Calculated properties

When NaCrTiO4 (space group P21/m) is calculated with r²SCAN, the max. atomic moment is 2.36 Bohr magnetons, the J_s is 0.00 T and the lowest energy among non-FM spin configurations, referenced to FM is -14 meV per magnetic atom.
When CaY7Si8Te24 (space group R3, rhombohedral) is calculated with r2SCAN+rVV10 (remark: the magnetic order is undecided), the max. atomic moment is 0.07 Bohr magnetons, the J_s is 0.01 T and the absolute spin polarisation at the Fermi level is 91 %.
When Ni2MnO3 (space group Fm-3m) is calculated with HSE (remark: the magnetic order is undecided), the max. atomic moment is 4.23 Bohr magnetons, the J_s is 0.60 T and the lowest energy among non-FM spin configurations, referenced to FM is -61 meV per magnetic atom.
When Fe2Cu (space group C2/m) is calculated with r²SCAN (remark: the magnetic order is undecided), the max. atomic moment is 2.85 Bohr magnetons, the J_s is 1.77 T, the absolute spin polarisation at the Fermi level is 52 % and the lowest energy among non-FM spin configurations, referenced to FM is 1 meV per magnetic atom.
We ran r²SCAN on Zr35TaReAl17C18 (space group P3m1, trigonal) (remark: the magnetic order is undecided) and found that its max. atomic moment is 0.13 Bohr magnetons, its J_s is 0.01 T and its absolute spin polarisation at the Fermi level is 4 %.
When Ti5TaAlSnO (space group Pmn21, orthorhombic) is calculated with r²SCAN (remark: the magnetic order is undecided), the max. atomic moment is 0.14 Bohr magnetons, the J_s is 0.06 T, the absolute spin polarisation at the Fermi level is 10 % and the lowest energy among non-FM spin configurations, referenced to FM is 0.7 meV per magnetic atom.
When FeAlN (space group P4/nmm, tetragonal) is calculated with r²SCAN (remark: the magnetic order is undecided), the max. atomic moment is 2.81 Bohr magnetons, the J_s is 1.11 T, the absolute spin polarisation at the Fermi level is 64 % and the lowest energy among non-FM spin configurations, referenced to FM is 1 meV per magnetic atom.
When ZrTiSi (space group P4/nmm, tetragonal) is calculated with r²SCAN (remark: the magnetic order is undecided), the max. atomic moment is 0.65 Bohr magnetons, the J_s is 0.00 T, the absolute spin polarisation at the Fermi level is 0.00 % and the lowest energy among non-FM spin configurations, referenced to FM is -2 meV per magnetic atom.
When Ca5Lu5Co2Ni14GaSi3 (space group P-1, triclinic) is calculated with r²SCAN (remark: the magnetic order is undecided), the max. atomic moment is 1.42 Bohr magnetons, the J_s is 0.00 T, the absolute spin polarisation at the Fermi level is 0.00 % and the lowest energy among non-FM spin configurations, referenced to FM is -4 meV per magnetic atom.
We ran r²SCAN on Ni3Rh2Pt4Ag2 (space group R-3m, rhombohedral) (remark: the magnetic order is undecided) and found that its max. atomic moment is 1.10 Bohr magnetons, its J_s is 0.09 T, its absolute spin polarisation at the Fermi level is 4 % and its lowest energy among non-FM spin configurations, referenced to FM is -14 meV per magnetic atom.
We ran r²SCAN on TiNb3Co4Ge4 (space group P-43m, cubic) (remark: the magnetic order is undecided) and found that its max. atomic moment is 0.25 Bohr magnetons, its J_s is 0.00 T, its absolute spin polarisation at the Fermi level is 0.00 % and its lowest energy among non-FM spin configurations, referenced to FM is -1 meV per magnetic atom.
We ran r2SCAN+D4 on LiB26N26 (space group R-3, rhombohedral) (remark: the magnetic order is undecided) and found that its max. atomic moment is 0.02 Bohr magnetons, its J_s is 0.02 T and its absolute spin polarisation at the Fermi level is 32 %.
When Li3Mn5Pt4Sn4 (space group P-43m, cubic) is calculated with r²SCAN, the max. atomic moment is 4.12 Bohr magnetons, the J_s is 0.59 T, the absolute spin polarisation at the Fermi level is 18 % and the lowest energy among non-FM spin configurations, referenced to FM is -21 meV per magnetic atom.
When UPtSn (space group F-43m) is calculated with r2SCAN+rVV10, the max. atomic moment is 1.99 Bohr magnetons, the J_s is 0.00 T and the lowest energy among non-FM spin configurations, referenced to FM is -40 meV per magnetic atom.
When Ni7Ga2O10 (space group Cm) is calculated with r2SCAN+U, the max. atomic moment is 1.68 Bohr magnetons, the J_s is 0.06 T and the lowest energy among non-FM spin configurations, referenced to FM is -87 meV per magnetic atom.
When MnPO4 (space group Cmcm) is calculated with r2SCAN+U (remark: the magnetic order is undecided), the max. atomic moment is 3.31 Bohr magnetons, the J_s is 0.72 T, the absolute spin polarisation at the Fermi level is 100 % and the lowest energy among non-FM spin configurations, referenced to FM is 1 meV per magnetic atom.
When LiGdMo2O8 (space group P2/c) is calculated with r²SCAN (remark: the magnetic order is undecided), the max. atomic moment is 6.84 Bohr magnetons, the J_s is 0.00 T and the lowest energy among non-FM spin configurations, referenced to FM is 0.0 meV per magnetic atom.
When Ca2Nd2Mn2O9 (space group P321, trigonal) is calculated with HSE (remark: 4f moments left out; the magnetic order is undecided), the max. atomic moment is 2.52 Bohr magnetons and the lowest energy among non-FM spin configurations, referenced to FM is -3 meV per magnetic atom.
When Nb4SeS7 (space group P-3m1, trigonal) is calculated with r2SCAN+rVV10 (remark: the magnetic order is undecided), the max. atomic moment is 0.42 Bohr magnetons, the J_s is 0.00 T, the absolute spin polarisation at the Fermi level is 0.00 % and the lowest energy among non-FM spin configurations, referenced to FM is -2 meV per magnetic atom.
We ran r²SCAN on MnAuCd (space group I4mm, tetragonal) and found that its max. atomic moment is 4.28 Bohr magnetons, its J_s is 0.97 T, its absolute spin polarisation at the Fermi level is 19 % and its lowest energy among non-FM spin configurations, referenced to FM is 47.6 meV per magnetic atom.
We ran r²SCAN on LaRh2P2 (space group I4/mmm, tetragonal) (remark: the magnetic order is undecided) and found that its max. atomic moment is 0.31 Bohr magnetons, its J_s is 0.00 T, its absolute spin polarisation at the Fermi level is 0.00 % and its lowest energy among non-FM spin configurations, referenced to FM is -3 meV per magnetic atom.
When CrMoN2 (space group P63/mmc, hexagonal) is calculated with r²SCAN, the max. atomic moment is 2.63 Bohr magnetons, the J_s is 0.00 T, the absolute spin polarisation at the Fermi level is 0.00 % and the lowest energy among non-FM spin configurations, referenced to FM is -136 meV per magnetic atom.
When Ti20Ga9Sn6 (space group P63/mcm) is calculated with r²SCAN, the max. atomic moment is 0.59 Bohr magnetons, the J_s is 0.00 T, the absolute spin polarisation at the Fermi level is 0.00 % and the lowest energy among non-FM spin configurations, referenced to FM is -9 meV per magnetic atom.
When Ca7AgCu6O12Cl4 (space group Amm2, orthorhombic) is calculated with r2SCAN+rVV10, the max. atomic moment is 0.41 Bohr magnetons, the J_s is 0.02 T and the absolute spin polarisation at the Fermi level is 7 %.
We ran r²SCAN on Ca2Sc3RuSn2 (space group P4/mmm, tetragonal) (remark: the magnetic order is undecided) and found that its max. atomic moment is 0.33 Bohr magnetons, its J_s is 0.00 T, its absolute spin polarisation at the Fermi level is 0.00 % and its lowest energy among non-FM spin configurations, referenced to FM is -3 meV per magnetic atom.
We ran r²SCAN on SrLa3Cr2Ru2O12 (space group P1, triclinic) and found that its max. atomic moment is 2.29 Bohr magnetons, its J_s is 0.15 T and its absolute spin polarisation at the Fermi level is 100 %.
We ran r²SCAN on Sc2CoRu (space group Fm-3m) and found that its max. atomic moment is 1.24 Bohr magnetons, its J_s is 0.00 T, its absolute spin polarisation at the Fermi level is 0.00 % and its lowest energy among non-FM spin configurations, referenced to FM is -66 meV per magnetic atom.
When KVCl3 (space group P63/mmc, hexagonal) is calculated with r2SCAN+rVV10, the max. atomic moment is 2.35 Bohr magnetons, the J_s is 0.00 T and the lowest energy among non-FM spin configurations, referenced to FM is -178.3 meV per magnetic atom.
We ran r²SCAN on spinel magnesium chromite and found that its max. atomic moment is 2.41 Bohr magnetons, its J_s is 0.00 T and its lowest energy among non-FM spin configurations, referenced to FM is -38 meV per magnetic atom. Measurements on MgCr2O4 (Fd-3m) find an ordered moment of 2.63 μB (for Cr, 4.2 K).
We ran r2SCAN+U on Magnéli phase Ti6O11 (space group P-1, triclinic) and found that its max. atomic moment is 0.58 Bohr magnetons, its J_s is 0.00 T and its lowest energy among non-FM spin configurations, referenced to FM is -3 meV per magnetic atom.
When Cs2Ba25Ti2O28 (space group P4mm) is calculated with r2SCAN+rVV10, the max. atomic moment is 0.07 Bohr magnetons, the J_s is 0.00 T and the absolute spin polarisation at the Fermi level is 22 %.
When Ag7Nb8O24 (space group R3, rhombohedral) is calculated with r²SCAN (remark: the magnetic order is undecided), the max. atomic moment is 0.10 Bohr magnetons, the J_s is 0.02 T, the absolute spin polarisation at the Fermi level is 64 % and the lowest energy among non-FM spin configurations, referenced to FM is 3 meV per magnetic atom.